Simulation summary

HSE06 predicts that a Si_Hf-Cu_i pair in monoclinic HfO2 (charge +2, spin 1/2, about C1 symmetry, nucleus: Cu with 5 O at 1.91 to 2.24 Å, 1 Si at 2.52 Å and 1 Hf at 2.74 Å, part of the defect and with the most spin) has a Voronoi spin population of the atom of 0.677 electrons, an atomic s spin population ρs (PAW sphere) of 0.002 electrons, a Np↑ − Np↓ in the atom's PAW sphere of -0.005 electrons and a d-orbital spin population in the atom's PAW sphere of 0.694 electrons.